Calculated properties

Within rev-vdW-DF2, H2S on θ = 0.5 ML O (threefold hollows, 2×1) on Mo(110) (molecularly adsorbed at 0.89 per nm²) (remark: at best metastable, as a reacted form is lower in r2SCAN+rVV10) is found to have a shortest bond from adsorbate S to surface Mo of 2.63 Å.